Simulation summary

crystal & symmetry & system & functional & remark & result \\
\hline
HfTaC2 & R-3m & Zr substituting for Ta, 1 in 7 & DFT-PBEsol & - & substitution energy E$_{sub}$ -0.41 eV \\
WRh$_{3}$ & P6$_{3}$/mmc & Ru substituting for W, 1/6 substitution & DFT-r2SCAN & - & substitution energy E$_{sub}$ 1.43 eV \\
LaCrF6 & Fm-3m & (001) surface, 8.4 Å film & HSE12s & - & ionisation energy 9.38 eV \\
dipotassium ditelluride & P6$_{3}$/mmc & Sb substituting for Te, 1/16 substitution & DFT-PBEsol & - & total spin magnetic moment of the cell 1 μB; largest atomic spin magnetic moment 0.297 μB \\
Ag$_{4}$Zn & C2/m & Mg substituting for Zn, 1/7 substitution & vdW-DF2 & doubtful: it includes the strain energy of another functional's geometry & substitution energy E$_{sub}$ -0.82 eV \\
Sc2PAs & P63/mmc & (11-20) surface, 7.5 Å film & DFT-r2SCAN & - & ionisation energy 4.37 eV \\
Mg2NiCu & Fm-3m & (110) surface, 8.7 Å film & DFT-r2SCAN & - & surface formation energy 1.18 J/m2 \\
MnNiCu$_{2}$(100) surface & I4/mmm & t$_{film}$ = 5.3 Å & DFT-HSE06 & - & total magnetic moment per atom 1.26 μB per atom \\